Computed values

At the PBEsol level, sulfur at the phosphorus position (S_P) in In₂GaPAs₂ (P1) (site fraction 1/6) shows a calculated HOMO-LUMO gap of 0.000 eV.

At the HSE06 level, Lu substituting for W (site 2 of 2) in monoclinic WO3 (P21/c) (1 in 8) shows a calculated HOMO-LUMO gap of 1.722 eV, a total spin magnetic moment of the cell of 3 Bohr magnetons and a maximum spin magnetic moment on a single atom of 0.767 Bohr magnetons.

According to HSEsol, a neutral Mo vacancy (site 1 of 2) in WMo2VTe8 (P3m1) (36-atom cell) (remark: doubtful: the moment doesn't fit the electron count, so bands are partly filled on this k-mesh) has a calculated HOMO-LUMO gap of 0.000 eV, a total spin magnetic moment of the cell of 8 Bohr magnetons and a maximum spin magnetic moment on a single atom of 1.802 Bohr magnetons.

At the HSE06 level, a neutral selenium vacancy (V_Se) in a sheet of Pd₅SnSe₂ (32 atoms per supercell) shows a calculated HOMO-LUMO gap of 0.000 eV.